First-principles data

| crystal | space group | case | experiment | functional | remark | enthalpy of formation [eV/atom] |
|---|---|---|---|---|---|---|
| A-type Lu2O3 | - | - | Lu2O3 (Ia-3): formation enthalpy -1880 kJ/mol | TPSS | doubtful: it includes the strain energy of another functional's geometry | -3.60 |
| TaHfSi | Ima2 | - | - | HSE06 | doubtful: it includes the strain energy of another functional's geometry | -0.72 |
| BeMgCdSSe2 | Pmm2 | 1 + 1 superlattice | - | LDA | doubtful: it includes the strain energy of another functional's geometry | -0.87 |
| BeMg2SSe2 | Imm2 | - | - | optPBE-vdW | doubtful: it includes the strain energy of another functional's geometry | -1.21 |